Simulation summary

The reaction O-H* + HfCl4 → O-HfCl3* + HCl at a full inhibitor layer of butyltrihydroxysilane (bound by Si(nBu)(OH)3 + OH* → SiC4H11O3* + H2O; 4.2 per nm²) on amorphous HfO2 surface bearing 6.7 OH groups per nm² (1.19 nm² cell, gas at 10 Pa) was studied in transition-state theory on ωB97M-V//r²SCAN+rVV10 (remark: not checked against measurements; an unconfirmed saddle; one patch of a glass that a learned potential made; other bonds change too; the reference layer relaxed to a lower form; with estimated vibrations), where its lg(k/s⁻¹) for the reaction starting from the adsorbed state, 250 °C equals 3.9.

Within transition-state theory on r²SCAN+rVV10, (1,3-cyclohexadiene)(p-cymene)ruthenium adsorbed on a full inhibitor layer of bis(dimethylamino)dimethylsilane (bound by SiMe2(NMe2)2 → SiC4H12N* + C2H6N*; 1.1 per nm²) on clean TiN (100) facet (1.78 nm² cell, gas at 10 Pa) (remark: not checked against measurements; with estimated vibrations) is found to have a log₁₀ of the equilibrium fractional surface coverage of the undissociated molecule at 250 °C, reactions excluded of -7.8.